DFT results

Re18SeN5 in No. 146, far pair
functional: PBEsol
shortest distance between the two Se atoms: 5.684 Å